{"compound": "amorphous Al2O3 with 7.2 OH per 100 Å² of surface", "system": "reaction CoCp(CO)2 → Co(C5H5)(CO)* + CO (CoCp(CO)2 = dicarbonyl(cyclopentadienyl)cobalt), lateral cell area: 1.11 nm²", "method": "r2SCAN+rVV10", "remark": "one patch of a glass that a learned potential made; the slab has a lower form", "dTS(Co–O) of the bond formed in the reaction [Å]": 2.06, "Co–C separation at the saddle point for the bond that breaks [Å]": 2.22, "lower bound on ν_imag of the transition state [1/cm]": 149}